Calculations on a C atom (in C2H5Zn; bonded to 2 H, C and Zn) of reacted ZnEt2 (split into C2H5Zn (on Ta) and C2H5 (on Ta)) on pristine tantalum (110) substrate (surface coverage 0.81 nm⁻²) with r²SCAN ΔSCF on r²SCAN+rVV10 geometries (remark: not checked against measurements; other products may be lower; a charge-transfer final state, so the main line may lie higher) yield a core-level C 1s binding-energy shift (relative to C bonded to 2 H, C and Zn in gaseous ZnEt2, after adding the adsorbate-free surface's work function) of -1.50 eV and a final-state (screening) part of the C 1s shift (relative to C bonded to 2 H, C and Zn in gaseous ZnEt2, after adding the adsorbate-free surface's work function) of -2.12 eV.
Calculations on a C atom (in C2H3O; bonded to O and C, and to 3 Ti of the surface) of reacted acetic acid (split into C2H3O (on Ti) and OH (on Ti)) on pristine titanium (0001) substrate (surface coverage 0.84 nm⁻²) with r²SCAN ΔSCF on r²SCAN+rVV10 geometries (remark: not checked against measurements; other products may be lower) yield a core-level C 1s binding-energy shift (relative to C bonded to 2 O and C in gaseous AcOH, after adding the adsorbate-free surface's work function) of -6.34 eV, an initial-state part of the C 1s shift (relative to C bonded to 2 O and C in gaseous AcOH, after adding the adsorbate-free surface's work function) of -1.70 eV and a final-state (screening) part of the C 1s shift (relative to C bonded to 2 O and C in gaseous AcOH, after adding the adsorbate-free surface's work function) of -4.64 eV.
Calculations on a C atom (in C3H9Si; bonded to 3 H and Si; one of 3 alike) of the adsorbed product of the step O-H* + SiMe3(NMe2) → O-SiMe3* + HNMe2 on dehydrated amorphous SiO2 with strained, exposed Si sites and 1.4 free OH/nm² (surface coverage 0.69 nm⁻²) with r²SCAN ΔSCF on r²SCAN+rVV10 geometries (remark: not checked against measurements; one small patch, and a learned potential made the glass; the surface is metastable, as it has a lower form; the product may have lower forms) yield a core-level C 1s binding-energy shift (relative to C bonded to 3 H and Si in gaseous SiMe3(NMe2)) of -0.06 eV.
Calculations on a C atom (in C5H13O2Si; bonded to 3 H and O; one of 2 alike) of reacted Si(nPr)(OMe)3 (split into C5H13O2Si (on W) and CH3O (on W)) on pristine tungsten (110) substrate (surface coverage 0.67 nm⁻²) with r²SCAN ΔSCF on r²SCAN+rVV10 geometries (remark: not checked against measurements; other products may be lower) yield a core-level C 1s binding-energy shift (relative to C bonded to 3 H and O in gaseous Si(nPr)(OMe)3, a mean over 3 such atoms, after adding the adsorbate-free surface's work function) of -0.88 eV, an initial-state part of the C 1s shift (relative to C bonded to 3 H and O in gaseous Si(nPr)(OMe)3, a mean over 3 such atoms, after adding the adsorbate-free surface's work function) of 1.50 eV and a final-state (screening) part of the C 1s shift (relative to C bonded to 3 H and O in gaseous Si(nPr)(OMe)3, a mean over 3 such atoms, after adding the adsorbate-free surface's work function) of -2.38 eV.
Calculations on a C atom (bonded to 3 H and C; one of 2 alike) of intact adsorbed acetylacetone (enol) on bare MgO (100) substrate (surface coverage 0.71 nm⁻²) with HSE06 ΔSCF on r²SCAN+rVV10 geometries (remark: not checked against measurements; at best metastable, as a reacted form is lower) yield a core-level C 1s binding-energy shift (relative to C bonded to 3 H and C in gaseous Hacac, a mean over 2 such atoms) of -0.55 eV.
Calculations on a C atom (in C9H17N2Zr; bonded to 3 H, N and Zr) of the adsorbed product of the step O-H* + ZrCp(NMe2)3 → O-Zr(C5H5)(NMe2)2* + HNMe2 on hydroxylated m-HfO2(001) at a bridging OH coverage of 7.6 nm⁻² (surface coverage 0.95 nm⁻²) with r²SCAN ΔSCF on r²SCAN+rVV10 geometries (remark: not checked against measurements; the product may have lower forms) yield a core-level C 1s binding-energy shift (relative to C bonded to 3 H and N in gaseous ZrCp(NMe2)3) of 0.20 eV, an initial-state part of the C 1s shift (relative to C bonded to 3 H and N in gaseous ZrCp(NMe2)3) of 1.46 eV and a final-state (screening) part of the C 1s shift (relative to C bonded to 3 H and N in gaseous ZrCp(NMe2)3) of -1.26 eV.
Calculations on a C atom (in CH3AlClO3; bonded to 3 H and O) of the adsorbed product of the step O-AlMeCl* + O3 → O-AlCl(OOOMe)* (earlier: AlMe2Cl monomer binds at O-H and loses Me as CH4) on hydroxylated α-Al2O3(0001) slab carrying 15.3 bridging OH groups per square nanometer of surface (surface coverage 0.73 nm⁻²) with r²SCAN ΔSCF on r²SCAN+rVV10 geometries (remark: not checked against measurements; the product may have lower forms) yield a core-level C 1s binding-energy shift (relative to C bonded to 3 H and Al in gaseous AlMe2Cl) of 0.60 eV, an initial-state part of the C 1s shift (relative to C bonded to 3 H and Al in gaseous AlMe2Cl) of 0.94 eV and a final-state (screening) part of the C 1s shift (relative to C bonded to 3 H and Al in gaseous AlMe2Cl) of -0.34 eV.
Calculations on a C atom (in C4H10Ga; bonded to 2 H, C and Ga; C-C 1.53 Å, C-Ga 1.97 Å) of the adsorbed product of the step O-H* + GaEt3 → O-GaEt2* + C2H6 on surface-hydroxylated bixbyite-structured In2O3(111) bearing 3.4 bridge-bonded OH per nm² (surface coverage 0.56 nm⁻²) with PBEsol ΔSCF on r²SCAN+rVV10 geometries (remark: not checked against measurements; the product may have lower forms) yield a core-level C 1s binding-energy shift (relative to C bonded to 2 H, C and Ga in gaseous GaEt3) of -1.74 eV.